We ran OFR2 on orthorhombic Cu8GaSiGe [Imm2] (remark: doubtful: it includes the strain energy of another functional's geometry) and found that its E_mix (ref. Cu8GaGe2 and Cu8GaSi2, both Immm) is -0.279 meV/atom.